Simulation summary

Task: estimate the PBE result for Rb3SbS4 in Cmc21, no. 36.
Answer: theoretical density 3.04 g cm⁻³, ΔE vs. competing phases 10 meV per atom and cohesive energy (E_coh) 3.05 eV per atom